First-principles data

PW91 gives Co (Fm-3m) a net moment of 1.62 μB/atom. When Co (Fm-3m) is measured, the saturation moment per atom is 1.7 μB (fcc, approximate value).